Computed values

4H-carborundum in P63mc, no. 186, Si–Ti defect pair (Si(C)–Ti(Si)), 4H, q = 0, point group C3v | RPBE at r2SCAN's lattice | mean distance from Si to 3 Si neighbours (for the defect's Si): 2.182 Å